ZnSe (space group No. 216), Li_Zn at the (111) intrinsic stacking fault, in the q = -1 charge state by DFT (r2SCAN) (remark: not checked against measurements) => dopant segregation energy at the site closest to the fault plane, taken from the side of the polar fault with the lower dopant energy, negative values meaning segregation is favored 0.001 eV, minimum segregation energy over sites near the planar fault, for the side of the polar fault on which the defect has the lower energy, negative if bound to the fault -0.005 eV
non-crystalline In-Zn oxide of metal composition In:Zn = 1:3, Zn atom (bonded to 4 O; 3.65 Å from the defect) at interstitial H (charge +1; as a hydroxyl; nearest metals Zn at 2.5 Å, Zn at 2.5 Å, Zn at 2.5 Å, Zn at 2.6 Å and Zn at 2.7 Å) by DFT (r2SCAN) (remark: such values missed their lab check; a learned potential made the glass) => ⁶⁷Zn quadrupole coupling constant (C_Q) -12.8 MHz, electric-field-gradient (EFG) asymmetry η 0.84
gas-phase dissociative ionization e⁻ + GeMe3(OtBu) → GeMe3⁺ + OtBu + 2 e⁻ by PBE0-D3(BJ)//ωB97X-D3(BJ) (remark: not checked against measurements) => minimum energy thermochemically required for the reaction at 0 K 10.09 eV
near-interface oxygen vacancy in a-HfO$_{2}$/a-InGaZnO$_{4}$, 6.3 Å from interface 1 in a-InGaZnO$_{4}$, coordinated by 2 Ga and 1 In by hybrid DFT (HSE06) (remark: one site in one model) => total spin moment in charge state +1 1 μB, closest Ga···In approach across the vacancy at charge state +1 3.30 Å, maximum Hirshfeld spin moment on a single atom (Ga), charge state +1 0.38 μB
gas-phase ion-pair formation e⁻ + RuMeF → RuMe⁺ + F⁻ + e⁻ by r2SCAN-D4//ωB97X-D3(BJ) (remark: not checked against measurements; a ground state's spin is unsure) => minimum energy thermochemically required for the reaction at 0 K 8.88 eV
hydroxylated α-cristobalite SiO$_{2}$(101) (4.9 OH/nm², single silanols), etch step (*O)SiF3 + CHF3(g) → *OCHF2 + SiF4(g) (CHF3 breaking the last Si-O back bond; once the site has reacted with 2 HF), computational cell spanning 1.63 nm² in the surface plane by transition-state theory on r2SCAN+rVV10 (remark: this method missed its lab check on barriers) => log10 of the forward rate per vacant site (s⁻¹) from the gas at a reactant partial pressure of 1 Torr and 25 °C -35.4, log10 of the forward rate per vacant site (s⁻¹) from the gas at a reactant partial pressure of 1 Torr and 250 °C -20.3, log10 of the forward rate per vacant site (s⁻¹) from the gas at a reactant partial pressure of 1 Torr and 600 °C -12.1, log10 of the rate constant in s⁻¹ for reaction from the adsorbed state at 25 °C -30.7, log10 of the rate constant in s⁻¹ for reaction from the adsorbed state at 250 °C -13.3, log10 of the rate constant in s⁻¹ for reaction from the adsorbed state at 600 °C -4.0
CCOH_ads on ruthenium (0001) by rev-vdW-DF2 => shortest C–Ru bond length between adsorbate and surface 2.00 Å, r(C–C) within the adsorbate 1.43 Å, internal C-O bond length of the adsorbate 1.35 Å, internal O-H bond length of the adsorbate 0.98 Å
H$_{2}$S(ads) on a-Al$_{2}$O$_{3}$, OH site density 7.2 /nm², adsorbed without dissociation, 0.90/nm² by RPA@PBEsol//r2SCAN+rVV10 (remark: not checked against measurements; one small patch, and a learned potential made the glass; the surface is metastable, as it has a lower form) => E$_{ad}$ (negative values indicate attraction to the surface) -0.41 eV
an isolated pair of neutral Ar and K atoms, lowest electronic state found by scalar-relativistic r2SCAN => HOMO eigenvalue at an interatomic distance of 1 Å -2.55 eV, HOMO eigenvalue at an interatomic distance of 1.1 Å -2.06 eV, HOMO eigenvalue at an interatomic distance of 1.2 Å -2.91 eV, HOMO eigenvalue at an interatomic distance of 1.3 Å -2.70 eV, HOMO eigenvalue at an interatomic distance of 1.4 Å -2.71 eV, HOMO eigenvalue at an interatomic distance of 1.5 Å -2.53 eV
interstitially incorporated O$_{2}$ molecule in amorphous indium-gallium oxide (In:Ga molar ratio of 1:1), at a site beside a void where it rests at charge 0 as a triplet O2 molecule, with O bonded to In at 2.43 Å, and O bonded to In at 2.42 Å by HSE06 (relaxed in HSE06) (remark: a learned potential made the glass; not checked against measurements, and a related check on crystals missed; one site in one model) => (0/2-) transition level below the conduction band 0.56 eV, (0/1-) acceptor level below the conduction band 0.93 eV, (1-/2-) double acceptor level below the conduction band 0.19 eV
Al(SiH$_{3}$)$_{2}$⁺ + SiH$_{3}$⁻ channel in the electron-impact ion-pair dissociation of gas-phase Al(SiH$_{3}$)$_{3}$ by r2SCAN-D4//ωB97X-D3(BJ) (remark: not checked against measurements) => minimum energy thermochemically required for the reaction at 0 K 7.91 eV
hexagonal La$_{2}$O$_{3}$, Y$_{La}$, M$_{tot}$ = 1 μ_B at q = +1, M$_{tot}$ = 0 μ_B at q = 0 by hybrid DFT (HSE06) (remark: such barriers missed their lab check, and real ones can be far lower) => height of the crossing point above the initial-state minimum in the configuration coordinate diagram, electron capture at q = +1 1.27 eV
Cu$_{2}$TiAl (space group No. 225), monocrystalline with (001) top facet, current flow in the plane of that facet and normal to [110], zero surface specularity by r2SCAN + a Boltzmann size-effect model (remark: not checked against measurements; its bulk resistivity comes from a calculation that missed its lab check) => square-wire resistivity at 295 K and 5 nm linewidth 40.2 μΩ cm, square-wire resistivity at 295 K and 10 nm linewidth 27.0 μΩ cm, square-wire resistivity at 295 K and 20 nm linewidth 20.7 μΩ cm
free-standing HfO$_{2}$ slab (parent phase: polar orthorhombic Pca21, orientation: (110), cation layers: 8), polar c direction, relaxed lateral lattice parameters, as-cut area basis, both faces bare by r2SCAN+rVV10 (remark: not checked against measurements) => polar displacement in the middle of the film as a fraction of the bulk value, along the bulk displacement direction 95 %, magnitude of the in-plane relative cation–anion displacement in the middle of the slab 0.272 Å, size of the out-of-plane polar shift between the cation and anion sublattices in the middle of the film 0.000 Å
SiCl$_{2}$SiCl$_{3}$* → SiCl$_{3}$* + SiCl$_{2}$* on Si-terminated Mo$_{3}$Si(110) by harmonic transition-state theory on optB88-vdW//rev-vdW-DF2 (remark: the same calculation in rev-vdW-DF2 missed its lab check on barriers) => log10(k$_{1}$/s⁻¹), forward step, T = 200 °C 8.3, log10(k$_{1}$/s⁻¹), forward step, T = 300 °C 9.1, log10(k$_{1}$/s⁻¹), forward step, T = 400 °C 9.6, log10 of the backward rate constant in site⁻¹ s⁻¹ at 300 °C and unit coverages 4.1
amorphous Si$_{3}$N$_{4}$ surface with 4.3 NH$_{2}$ nm⁻² and 4.3 NH nm⁻², reaction [C6H5S]* + Mo(CO)6 → [C6H5S]Mo(CO)5* + CO at a full inhibitor layer of benzenethiol (bound by PhSH + NH2* → C6H5S* + NH3; 3.4 per nm²), cell footprint 1.16 nm² by HSE06-D3(BJ)//r2SCAN+rVV10 (remark: not checked against measurements; its edge-sharing tetrahedra may be unusually reactive; one patch of a glass that a learned potential made; the separated products may be too high; the slab has a lower form) => reaction energy including product desorption, relative to the separated reactants 1.68 eV
Cu(111) (clean surface), reaction MoO2Cl2 → MoO2Cl* + Cl* at a full inhibitor layer of acetylacetone (enol) (bound by Hacac → C5H7O2* + ½ H2; 2.7 per nm²), cell footprint 1.48 nm² by optB88-vdW//r2SCAN+rVV10 (remark: not checked against measurements; the inhibitors move aside, over an unknown barrier) => reaction energy before product desorption, relative to the separated reactants -1.48 eV
tricarbonyl(1,3-cyclohexadiene)ruthenium adsorbed on Mo(110), with half a layer of O in threefold hollows (2×1), coverage 0.89 per nm², reacted: split into RuC8H8O2 (on Mo and O) and CO (on Mo), 3 Ru-C bonds opened by vdW-DF2 (remark: not checked against measurements; other products may be lower) => adsorption energy of the reacted state relative to the gas-phase molecule (negative if exothermic) -0.85 eV
clean CuO(111) surface, ligand transfer O* + NbF5 → O-NbF4* + F*, which hands F to a top Cu atom (originally bonded to 3 O), simulation cell with a 1.39 nm² cross-section parallel to the surface by r2SCAN+rVV10 (remark: r2SCAN+rVV10 distorts this crystal's cell) => QTAIM charge of the reacting Cu atom in the transition state 1.12 e, QTAIM charge of the reacting O atom in the transition state -1.15 e, QTAIM charge of the reacting Nb atom in the transition state 3.03 e, QTAIM charge of the reacting F atom in the transition state -0.72 e
clean Si0.5Ge0.5(001)-2×1, band of the wag of AsH2 bonded to Si (one mode per cell) at the reacting site after the step AsH3(g) → AsH2* + H* (at the two atoms of one dimer (bare Si and bare Si)), cell covering 2.5 square nanometres by r2SCAN+rVV10 (remark: the product may have lower forms) => harmonic wavenumber 591 cm⁻¹, harmonic wavenumber with deuterium substituted for hydrogen 443 cm⁻¹
In-Ga-Zn oxide (amorphous, 2:2:1 metal atomic ratio), In atom (bonded to 5 O; to 6 O without the defect; 2.80 Å from the defect) at interstitial H (charge -1; as a hydroxyl; nearest metals In at 2.5 Å, In at 2.7 Å, Ga at 2.8 Å, In at 2.8 Å and In at 2.9 Å) by DFT (r2SCAN) (remark: not checked against measurements; a learned potential made the glass; metals trap two of the electrons, and in HSE06 such forms are almost never as stable as charge +1; without the cell's charged background, about 0.2 eV higher per unit of positive charge; with the core hole its sign may differ) => initial-state contribution to the In 1s binding energy shift from the average over In atoms in the defect-free film 0.25 eV, change in the atom's initial-state In 1s binding energy on introducing the defect -0.32 eV
In-Ga-Zn oxide (amorphous, 10:1:1 metal atomic ratio), O atom (bonded to 3 In and 1 Zn; 2.94 Å from the defect) at an O vacancy (charge +2; the missing O was bonded to 3 In and 1 Zn; nearest metals Zn at 2.3 Å, In at 2.3 Å, In at 2.4 Å, In at 2.7 Å and Zn at 3.1 Å) by HSE06 on r2SCAN geometries (remark: such values missed their lab check; a learned potential made the glass) => C_Q (e²qQ/h) of ¹⁷O 3.17 MHz
self-supporting (110)-cut sheet of tetragonal anatase (I41/amd) TiO$_{2}$ made up of 12 layers of cations, 1 H$_{2}$O adsorbed on each surface per 25 Å² cell by one-shot HSE06 on r2SCAN+rVV10 orbitals and geometries (remark: this method missed its lab check; sensitive to the arrangement of H; the k-mesh can miss a band edge) => IP (bulk VBM, average of both sides) 8.57 eV
hydrogen interstitial defect in amorphous In-Ga-Zn oxide of metal composition In:Ga:Zn = 3:1:1, 168-atom model no. 2 by DD-PBE0 + transition-state theory with r2SCAN prefactors (remark: a learned potential made the glass; the activation energy is too high, to judge by measurements; the highest saddle's energy is only estimated) => activation energy of the defect's diffusivity at charge +1, 100 to 400 °C 1.31 eV, base-10 logarithm of the diffusivity prefactor D$_{0}$ in cm²/s in the +1 charge state, 100–400 °C -1.0